First-principles data

intermetallic RhCo3Ni2Al6 in Fmmm, #69, substitutional Ag on the Ni site, substitution level 1/4
functional: PBEsol+DMFT
largest lasting moment of a d shell in the paramagnet: 0.403 μB
largest instantaneous moment of a d shell: 1.372 μB

tetragonal SRO in I4/mcm, #140
functional: PBEsol+DMFT
largest lasting moment of a d shell in the paramagnet: 1.195 μB
largest instantaneous moment of a d shell: 1.843 μB

Ni2Sr2As2N in C2/m, #12
functional: PBEsol+DMFT
largest lasting moment of a d shell in the paramagnet: 0.090 μB
largest instantaneous moment of a d shell: 1.083 μB

PtPdNi2, (11-20) film, about 8 Å thick
functional: PBEsol+DMFT
largest lasting moment of a d shell in the paramagnet: 0.784 μB
largest instantaneous moment of a d shell: 1.051 μB
mass enhancement of the quasiparticles: 2.538

gamma′-trinickel aluminide, substitutional Mn on the Al site, substitution level 1/8
functional: PBEsol+DMFT
largest lasting moment of a d shell in the paramagnet: 3.481 μB
largest instantaneous moment of a d shell: 3.663 μB

NbRu2Al in Fm-3m, Fe substituting for Al, 1 in 8
functional: PBEsol+DMFT
largest lasting moment of a d shell in the paramagnet: 3.001 μB
largest instantaneous moment of a d shell: 3.136 μB

intermetallic FeRh5Pt4 in P4/mmm, #123, substitutional Ni on the Pt site (site 2 of 2), 25% Ni-doped
functional: PBEsol+DMFT
remark: not the ground state
largest lasting moment of a d shell in the paramagnet: 2.139 μB
largest instantaneous moment of a d shell: 2.599 μB

TmPd2Sn in Fm-3m, (110) surface, 4.7 Å film
functional: PBEsol+DMFT
largest lasting moment of a d shell in the paramagnet: 0.005 μB
largest instantaneous moment of a d shell: 0.705 μB
mass enhancement of the quasiparticles: 1.010

rock-salt TiN in Fm-3m, Cr substituting for Ti, 1 in 16
functional: PBEsol+DMFT
largest lasting moment of a d shell in the paramagnet: 2.073 μB
largest instantaneous moment of a d shell: 2.537 μB

yttrium iridium nickel arsenide Y2IrNi3As4 in P-4m2, #115
functional: PBEsol+DMFT
largest lasting moment of a d shell in the paramagnet: 0.150 μB
largest instantaneous moment of a d shell: 0.999 μB

Rh7Ni2 in P-31m
functional: PBEsol+DMFT
largest lasting moment of a d shell in the paramagnet: 0.249 μB
largest instantaneous moment of a d shell: 1.310 μB

zirconium titanium chromium nitride Zr2Ti2CrN5 in R3m, #160, neutral Zr-on-Cr antisite defect, calculated in a cell of 40 atoms
functional: PBEsol+DMFT
largest lasting moment of a d shell in the paramagnet: 2.390 μB
largest instantaneous moment of a d shell: 2.736 μB

(100)-oriented intermetallic ScMnPt2 surface in I4/mmm, #139, d_slab = 6.1 Å
functional: PBEsol+DMFT
largest lasting moment of a d shell in the paramagnet: 4.118 μB
largest instantaneous moment of a d shell: 4.181 μB

ZrNi2Al5 in C2/m, Hf substituting for Zr, 1 in 4
functional: PBEsol+DMFT
largest lasting moment of a d shell in the paramagnet: 0.029 μB
largest instantaneous moment of a d shell: 0.924 μB

intermetallic Co2AgCu3 in P3m1, #156, substitutional Ni on the Cu site (next to 3 Ag and 9 Cu), 16.7% Ni-doped
functional: PBEsol+DMFT
largest lasting moment of a d shell in the paramagnet: 0.966 μB
largest instantaneous moment of a d shell: 1.671 μB

intermetallic CoPt2Ni4, thin (100)-oriented layer, ~8 Å thick, indexed on the ordered crystal's axes, outermost Pt replaced by Fe
functional: PBEsol+DMFT
largest lasting moment of a d shell in the paramagnet: 2.796 μB
largest instantaneous moment of a d shell: 2.926 μB